Computed values

Task: estimate the DFT (PBEsol) result for a nanosheet of GeBi₂Te₄.
Answer: conduction band minimum below the vacuum level 4.22 eV